* MgCd2HgS4 [P1], P1 order with 56% unlike pairs: MACE-MPA-0 (machine-learned potential) energy per atom referenced to the Cm atomic arrangement -0.580 meV atom⁻¹
* Al2PAs [Cc]: HSEsol (remark: doubtful: it includes the strain energy of another functional's geometry) energy per atom referenced to the Cm atomic arrangement -0.002 meV atom⁻¹
* Ga3PAs2 [Cm], Imm2 order: WC (remark: doubtful: it includes the strain energy of another functional's geometry) energy per atom referenced to the Cm atomic arrangement -2.033 meV atom⁻¹
* ordered Al0.5Ga0.5As [Cm]: PBEsol+D3 energy per atom referenced to the Cm atomic arrangement -0.528 meV atom⁻¹
* CdTaVO6 [P-1], P-1 order with 33% unlike pairs: HSEsol (remark: doubtful: it includes the strain energy of another functional's geometry) energy per atom referenced to the Cm atomic arrangement -16.68 meV atom⁻¹
* ordered NbAs0.75P0.25 [P1], P1-type order, 50% pairs of dissimilar atoms: r2SCAN+D3(BJ)-ATM (remark: doubtful: it includes the strain energy of another functional's geometry) energy per atom referenced to the Cm atomic arrangement 5.135 meV atom⁻¹
* ordered Mg0.25Cd0.25Zn0.5O [P1], P1-type order, 73% pairs of dissimilar atoms: PBEsol+D3 (remark: doubtful: it includes the strain energy of another functional's geometry) energy per atom referenced to the Cm atomic arrangement -9.392 meV atom⁻¹
* ordered In0.25Ga0.5Al0.25Sb [P1], P1-type order, 56% pairs of dissimilar atoms: PBEsol energy per atom referenced to the Cm atomic arrangement 0.807 meV atom⁻¹
* ordered WSe1.5S0.5 [R3m]: GFN1-xTB (tight binding) (remark: doubtful: it relaxed to a cell whose proportions differ from the given one's by over 8%) energy per atom referenced to the Cm atomic arrangement -0.025 meV atom⁻¹
* Pt3Se2Te4 [C2/m], C2/m-type order, 50% pairs of dissimilar atoms: MACE-MPA-0 (machine-learned potential) (remark: doubtful: it includes the strain energy of another functional's geometry) energy per atom referenced to the Cm atomic arrangement -1.626 meV atom⁻¹
* Zn4S2SeTe [P1], P1 order with 54% unlike pairs: HSE03 (remark: doubtful: it includes the strain energy of another functional's geometry) energy per atom referenced to the Cm atomic arrangement 0.218 meV atom⁻¹
* ordered HgS0.5Se0.5 [Cm]: HSEsol (remark: doubtful: it includes the strain energy of another functional's geometry) energy per atom referenced to the Cm atomic arrangement 0.996 meV atom⁻¹
* ordered W0.375Mo0.625N [C2/m]: PW91 (remark: doubtful: it includes the strain energy of another functional's geometry) energy per atom referenced to the Cm atomic arrangement 7.436 meV atom⁻¹
* WNbCN [Pmm2]: PBE (remark: doubtful: it includes the strain energy of another functional's geometry) energy per atom referenced to the Cm atomic arrangement -5.056 meV atom⁻¹
* ordered ZnTe0.75S0.25 [Cc], P1-type order, 42% pairs of dissimilar atoms: HSE06 (remark: doubtful: it includes the strain energy of another functional's geometry) energy per atom referenced to the Cm atomic arrangement -3.477 meV atom⁻¹
* ordered Sc0.5Al0.5N [C2/m]: PBEsol energy per atom referenced to the Cm atomic arrangement -17.76 meV atom⁻¹
* Al2GaSb3 [Cc]: PBEsol energy per atom referenced to the Cm atomic arrangement 0.095 meV atom⁻¹
* Zn2VAsO7 [C2/m], C2/m order with 100% unlike pairs: PBE0 (remark: doubtful: it includes the strain energy of another functional's geometry) energy per atom referenced to the Cm atomic arrangement 5.120 meV atom⁻¹
* ordered PtSe0.5Te1.5 [C2/m]: WC (remark: doubtful: it includes the strain energy of another functional's geometry) energy per atom referenced to the Cm atomic arrangement -2.310 meV atom⁻¹
* InGa3AlN5 [P1], P1 order with 80% unlike pairs: PBEsol (remark: doubtful: it includes the strain energy of another functional's geometry) energy per atom referenced to the Cm atomic arrangement -2.335 meV atom⁻¹
* ordered InSb0.5As0.5 [Cm], R3m-type ordering: PET-OMat-S (machine-learned potential) energy per atom referenced to the Cm atomic arrangement 10.34 meV atom⁻¹
* ordered W0.5Mo0.5N [Pnnm]: PBEsol (remark: doubtful: it includes the strain energy of another functional's geometry) energy per atom referenced to the Cm atomic arrangement 5.407 meV atom⁻¹
* Ge2Sb2Te5 [P-1], P-1 order with 61% unlike pairs: PBE energy per atom referenced to the Cm atomic arrangement 16.63 meV atom⁻¹
* InGaAlAs3 [P1]: revTPSS (remark: doubtful: it includes the strain energy of another functional's geometry) energy per atom referenced to the Cm atomic arrangement 2.410 meV atom⁻¹
* Zn3Mg4O7 [C2/m], C2/m-type order, 43% pairs of dissimilar atoms: rigid-ion Morse (force field) energy per atom referenced to the Cm atomic arrangement -0.318 meV atom⁻¹
* In2GeSiO7 [C2/m], C2/m order with 0% unlike pairs: PBE energy per atom referenced to the Cm atomic arrangement 2.099 meV atom⁻¹
* SnGe2Te3 [P1], P1-type order, 50% pairs of dissimilar atoms: optB88-vdW energy per atom referenced to the Cm atomic arrangement -1.600 meV atom⁻¹
* CrMoN2 [Pmma]: MACE-MPA-0 (machine-learned potential) (remark: doubtful: the cells may differ in a second way, such as a distortion that only some of them made, so their differences needn't come from the stated change) energy per atom referenced to the Cm atomic arrangement 24.57 meV atom⁻¹
* Ga3P2As [Cm], Imm2-type ordering: PBEsol energy per atom referenced to the Cm atomic arrangement -2.094 meV atom⁻¹
* Nb2Ta2HfC5 [P-1], P-1-type ordering: r2SCAN+SOC (remark: doubtful: it includes the strain energy of another functional's geometry) energy per atom referenced to the Cm atomic arrangement -1.451 meV atom⁻¹